Calculated properties

PBE+D3 predicts that Bi2Sr2MgCu2O8 (I4/mmm) (under 1.5 GPa pressure) (remark: doubtful) has an electronic density of states near the Fermi level (within about 0.4 eV) of 0.161 states/eV per atom.

PBE predicts that WSiC2 (P3m1) has an electronic density of states near the Fermi level (within about 0.4 eV) of 0.335 states/eV per atom.